r²SCAN+SOC predicts that Pt2TiYCa (space group I-4m2, tetragonal) (same cell size and shape as CaScTiPt2) has a density of states within about 0.2 eV of the Fermi energy of 0.739 states/eV per atom.

r2SCAN meta-GGA predicts that SnCuAu4 (space group Cmmm, orthorhombic) has a density of states within about 0.2 eV of the Fermi energy of 0.287 states/eV per atom, a direction-averaged ω_p of 7.519 eV and a direction-averaged ρλ of 10.18 10⁻¹⁶ Ω m².

PBEsol+SOC gives MoNb4 (space group I4/m, tetragonal) (ε_biax = +1% in the (001) plane) a density of states within about 0.2 eV of the Fermi energy of 1.126 states/eV per atom.

HSE06 hybrid DFT predicts that TiNbSi (space group P-62m, hexagonal) has a density of states within about 0.2 eV of the Fermi energy of 0.418 states/eV per atom.

r²SCAN+SOC predicts that Ti4CP2N (space group P-3m1, trigonal) has a density of states within about 0.2 eV of the Fermi energy of 0.428 states/eV per atom.

WC gives ZrY3N4 (space group Cmmm, orthorhombic) a density of states within about 0.2 eV of the Fermi energy of 0.145 states/eV per atom.

GGA-PBEsol predicts that Ti3ZrN4 (space group I4/mmm, tetragonal) has a density of states within about 0.2 eV of the Fermi energy of 0.407 states/eV per atom.

r2SCAN meta-GGA gives ZrScN2 (space group P4/mmm, tetragonal) (-1.5% strain applied along the [110] axis) a density of states within about 0.2 eV of the Fermi energy of 0.212 states/eV per atom, a ⟨v_F⟩ of 9.033 10⁵ m/s, an E_strained − E_unstrained of 4.070 meV atom⁻¹ and a stress along the uniaxial loading direction (positive for tension) of -7.571 GPa.

DFT-LDA gives InHf2N (space group P63/mmc, hexagonal) a density of states within about 0.2 eV of the Fermi energy of 0.360 states/eV per atom.

SCAN predicts that CuNi7 (space group Fm-3m, cubic) (same cell size and shape as Ni7Ag) has a density of states within about 0.2 eV of the Fermi energy of 1.135 states/eV per atom, a spin polarisation near the Fermi level of -76.84 % and a largest on-site spin moment of 0.823 Bohr magnetons.

HSE06 hybrid DFT gives Cu4PdY (space group R3m, rhombohedral) (remark: doubtful: the average over energy may be far from the value at the Fermi level itself, and can even change the other way) a density of states within about 0.2 eV of the Fermi energy of 0.480 states/eV per atom.

r2SCAN meta-GGA predicts that Ga2ZrGe (space group I4/mmm, tetragonal) has a density of states within about 0.2 eV of the Fermi energy of 0.523 states/eV per atom, a ⟨v_F⟩ of 5.319 10⁵ m/s, a direction-averaged ω_p of 5.711 eV, an intraband plasma frequency ω_p (E ∥ ab) of 5.568 eV, a Drude ħω_p (c-axis component) of 5.987 eV and a direction-averaged ρλ of 10.59 10⁻¹⁶ Ω m².

DFT-LDA predicts that Ag3Li (space group Pm-3m, cubic) (same cell size and shape as PtAg3) (remark: doubtful) has a density of states within about 0.2 eV of the Fermi energy of 0.339 states/eV per atom and a ⟨v_F⟩ of 9.371 10⁵ m/s.

vdW-DF-cx gives CuSr (space group Cmcm, orthorhombic) a density of states within about 0.2 eV of the Fermi energy of 0.541 states/eV per atom, a ⟨v_F⟩ of 5.631 10⁵ m/s, a direction-averaged ω_p of 4.410 eV and a direction-averaged ρλ of 15.75 10⁻¹⁶ Ω m².

SOGGA11 gives CuRuW2 (space group Cmmm, orthorhombic) a density of states within about 0.2 eV of the Fermi energy of 0.624 states/eV per atom.

r2SCAN meta-GGA predicts that ZrSi2CGe2 (space group Imm2, orthorhombic) (ε_biax = -3% in the (100) plane) has a density of states within about 0.2 eV of the Fermi energy of 0.307 states/eV per atom and an average in-plane stress (σ_xx + σ_yy)/2 (tensile > 0) of -4.757 GPa.

r²SCAN+SOC gives Hf4CuZnN2 (space group P-6m2) (on the lattice of Hf4AuZnN2) a density of states within about 0.2 eV of the Fermi energy of 0.517 states/eV per atom.

r2SCAN meta-GGA predicts that Pd4Se (space group P-421c) (+1.2% uniaxial strain along [001]) has a density of states within about 0.2 eV of the Fermi energy of 0.460 states/eV per atom, an E_strained − E_unstrained of 0.542 meV atom⁻¹ and a stress along the uniaxial loading direction (positive for tension) of 0.875 GPa.

r2SCAN meta-GGA predicts that Ag2K (space group Imma, orthorhombic) (same cell size and shape as KIn2) has a density of states within about 0.2 eV of the Fermi energy of 0.314 states/eV per atom.

GGA-PBEsol predicts that GaScAl (space group P63/mmc, hexagonal) (same cell size and shape as MgScGa) has a density of states within about 0.2 eV of the Fermi energy of 0.652 states/eV per atom.

HSEsol gives PdYBa2O6 (space group Fm-3m, cubic) a density of states within about 0.2 eV of the Fermi energy of 0.793 states/eV per atom.

r²SCAN+D3(BJ) gives PdOsLa2 (space group Amm2, orthorhombic) a density of states within about 0.2 eV of the Fermi energy of 0.365 states/eV per atom and a ⟨v_F⟩ of 4.425 10⁵ m/s.

HSE06 hybrid DFT gives PtIrW2 (space group I4/mmm, tetragonal) a density of states within about 0.2 eV of the Fermi energy of 0.474 states/eV per atom and a ⟨v_F⟩ of 6.331 10⁵ m/s.

DFT-LDA gives Cu5Mg (space group P-62m, hexagonal) a density of states within about 0.2 eV of the Fermi energy of 0.290 states/eV per atom.